Computed values

amorphous InGaZnO4, Zn atom (neighbours O at 1.94, 2.00 and 2.00 Å; H at 1.61 Å; nearest metal Ga at 2.81 Å; 1.61 Å from the defect) at an O vacancy holding one H (charge -1; as H on metal; the missing O was bonded to 1 In, 1 Ga and 1 Zn; nearest metals In at 1.6 Å, Ga at 1.7 Å, Zn at 2.5 Å, Zn at 2.7 Å and Ga at 3.7 Å) by r2SCAN meta-GGA (remark: not checked against measurements; a learned potential made the glass; metals trap two of the electrons, and in HSE06 such forms are almost never as stable as charge +1; without the cell's charged background, about 0.2 eV higher per unit of positive charge; with the core hole its sign may differ) => Zn 1s binding energy shift in the initial-state approximation, relative to the Zn mean in the pristine film 0.67 eV, initial-state Zn 1s core-level shift (CLS) from the same atom's binding energy in the pristine structure 0.23 eV